DFT (r2SCAN) gives Pd_Pt^0 (7-fold site) in Sr-Ca-Pt-Pd compound SrCa2Pt8Pd (C2/m, No. 12) (calculated in a cell of 36 atoms) a N(E) within ~0.4 eV of EF of 0.572 states/eV per atom.
rMS-RPBEl predicts that Hf2WTiO8 (C2) has a N(E) within ~0.4 eV of EF of 0.506 states/eV per atom and a maximum atom-resolved spin moment of 0.001 μB.
HSEsol predicts that Va_Cu^0 (site 3 of 3) in Au-Cu-Sn compound AuCu6Sn5 (P-6m2, No. 187) (calculated in a cell of 36 atoms) has a N(E) within ~0.4 eV of EF of 0.299 states/eV per atom.
BEEF-vdW predicts that the Zn-Ir-Pd compound Zn5IrPd10 (Immm, No. 71) has a N(E) within ~0.4 eV of EF of 0.770 states/eV per atom.
DFT (r2SCAN) gives Hf3FeCo2 (P-3m1) a N(E) within ~0.4 eV of EF of 0.441 states/eV per atom, a DOS spin polarization near EF of 50.90 % and a maximum atom-resolved spin moment of 1.342 μB.
optB88-vdW predicts that Cd_Pd (10-fold site) in palladium sulfide (Pd3S) (Cmcm, No. 63) (1 out of 24) has a N(E) within ~0.4 eV of EF of 0.544 states/eV per atom.
hybrid DFT (HSE06) gives Cd_Mg in Mg-Mn-Rh compound MgMn2Rh3 (P4/mmm, No. 123) (1 out of 4) a N(E) within ~0.4 eV of EF of 0.494 states/eV per atom, a DOS spin polarization near EF of 26.40 % and a maximum atom-resolved spin moment of 4.221 μB.
DFT (LDA) gives the Ba-Al compound Ba5Al6 (P-6m2, No. 187) a N(E) within ~0.4 eV of EF of 0.703 states/eV per atom.
r2SCAN+D3(BJ)+SOC gives C_i^0 in Ge2SiC (Pm, No. 6) (calculated in a cell of 24 atoms) a N(E) within ~0.4 eV of EF of 0.104 states/eV per atom.
r2SCAN+SOC gives Nb_Mo^0 (site 1 of 5) in Nb3Mo5CN7 (Pm, No. 6) (calculated in a cell of 32 atoms) a N(E) within ~0.4 eV of EF of 0.277 states/eV per atom.
vdW-DF-cx gives the Sc-Cu-Zn-Al compound ScCu4ZnAl2 (P4/mmm, No. 123) a N(E) within ~0.4 eV of EF of 0.387 states/eV per atom.
optB88-vdW gives the Sr-Au compound Sr3Au2 (R-3, No. 148) a N(E) within ~0.4 eV of EF of 0.675 states/eV per atom.
WC predicts that scandium monogermanide (ScGe) (C2/c, No. 15) has a N(E) within ~0.4 eV of EF of 0.521 states/eV per atom.
DFT (r2SCAN) predicts that molybdenum tungsten nitride (Mo3W5N8) (C2/m, No. 12) has a N(E) within ~0.4 eV of EF of 0.333 states/eV per atom and a formation energy referenced to the P63/mmc phases of MoN and WN of 2.454 meV/atom.
DFT (r2SCAN) predicts that palladium rhodium sulfide (PdRh2S4) (I41/amd, No. 141) has a N(E) within ~0.4 eV of EF of 0.583 states/eV per atom.
DFT-PBEsol gives Ni substituting for Co (site 7 of 7) in Co7Cu3 (P3m1) (3.57% Ni) a N(E) within ~0.4 eV of EF of 0.824 states/eV per atom, a DOS spin polarization near EF of -49.32 %, a net magnetic moment of the simulation cell (spin only) of 43.15 μB and a maximum atom-resolved spin moment of 1.661 μB.
HSEsol gives the Nb-Mo compound Nb3Mo5 (Im-3m, No. 229) a N(E) within ~0.4 eV of EF of 0.459 states/eV per atom.
DFT-PBEsol gives barium hafnium ruthenium oxide (Ba4HfRu3O12) (R-3m, No. 166) a N(E) within ~0.4 eV of EF of 0.444 states/eV per atom, a DOS spin polarization near EF of -22.37 % and a maximum atom-resolved spin moment of 0.878 μB.
hybrid DFT (HSE06) gives Va_Au^0 (next to 2 Ag, 2 Au and 8 Pd) in Pd-Au-Ag compound Pd4Au2Ag (P1, No. 1) (calculated in a cell of 28 atoms) a N(E) within ~0.4 eV of EF of 0.690 states/eV per atom.
DFT-PBEsol gives Zr_i^0 in Zr-Ag compound Zr4Ag (I4/mmm, No. 139) (calculated in a cell of 25 atoms) a N(E) within ~0.4 eV of EF of 1.029 states/eV per atom.
DFT (r2SCAN) predicts that As substituting for Se (next to 2 Ta and 1 Zr) in Zr2TaSe6 (P-1) (1 in 24) has a N(E) within ~0.4 eV of EF of 0.297 states/eV per atom.
DFT (r2SCAN) predicts that the Au-Ag-In compound Au4AgIn (P2/m, No. 10) has a N(E) within ~0.4 eV of EF of 0.279 states/eV per atom.
DFT (r2SCAN) predicts that a neutral Al vacancy (site 1 of 2) in MnCo5Al4 (P4/mmm) (40-atom cell) has a N(E) within ~0.4 eV of EF of 0.430 states/eV per atom, a DOS spin polarization near EF of 2.03 %, a net magnetic moment of the simulation cell (spin only) of 21.8 μB and a maximum atom-resolved spin moment of 3.441 μB.
DFT-PBEsol predicts that Au_Pt in Pt-Pd-Cu-Sn compound PtPdCuSn (I-4m2, No. 119) (1 out of 8) has a N(E) within ~0.4 eV of EF of 0.371 states/eV per atom.
hybrid DFT (HSE06) predicts that Va_Ti^0 in Ti-Pt-Au compound Ti6PtAu (Pm-3, No. 200) (calculated in a cell of 32 atoms) has a N(E) within ~0.4 eV of EF of 0.753 states/eV per atom.
hybrid DFT (HSE06) predicts that Va_Ti^0 in titanium tantalum carbide (Ti3TaC2) (R-3m, No. 166) (calculated in a cell of 24 atoms) has a N(E) within ~0.4 eV of EF of 0.414 states/eV per atom.
hybrid DFT (HSE06) gives Va_Mg^0 in Ba-Mg-Ag-In compound BaMg2AgIn (I4mm, No. 107) (calculated in a cell of 45 atoms) a N(E) within ~0.4 eV of EF of 0.605 states/eV per atom.
r2SCAN+D3(BJ)+SOC gives Hf_Lu in Lu-Pd-Sn compound LuPdSn (P31m, No. 157) (1 out of 9) a N(E) within ~0.4 eV of EF of 0.335 states/eV per atom.
DFT-PBEsol predicts that Ga6N2PAs3 (P1, No. 1) has a N(E) within ~0.4 eV of EF of 0.079 states/eV per atom.
rev-vdW-DF2 predicts that Va_Se^0 in ZrPtSe2Te2 (P-3m1, No. 164) (calculated in a cell of 24 atoms) has a N(E) within ~0.4 eV of EF of 0.451 states/eV per atom.
DFT-PBEsol predicts that Sc substituting for Ti (site 1 of 2) in Ti2MoC3 (Pnma) (1 in 16) has a N(E) within ~0.4 eV of EF of 0.335 states/eV per atom.
optB88-vdW gives Va_Ag^0 in Ba-Sr-Ag compound Ba2SrAg2 (P4/mbm, No. 127) (calculated in a cell of 30 atoms) a N(E) within ~0.4 eV of EF of 0.819 states/eV per atom.